According to r²SCAN+rVV10, In2SbAs (space group P-4m2) (at 300 K) has a lattice thermal conductivity (a) of 13 W/(m K), a lattice thermal conductivity (b) of 13 W/(m K) and a lattice thermal conductivity (c) of 12 W/(m K).
According to r²SCAN, Sc6WO12 (space group R-3) has a highest mode slope of 4.3 cm-1/GPa, a highest mode Gruneisen parameter of 0.94, a least Gruneisen parameter of modes from 50 cm-1 of 0.6 and a bulk modulus of 181 GPa.
At the r²SCAN+U+rVV10 level, Ba2VS4 (space group P21/m) (remark: without LO-TO splitting) shows a highest zone-center phonon frequency of 474 cm-1.
According to r²SCAN with spin–orbit coupling, Na2Te2O7 (space group Imma) (remark: The holes are so heavy that they may hop rather than move in bands, which the calculation assumes) has a undoped Seebeck coefficient with scattering by density of states (900 K) of -865 μV/K.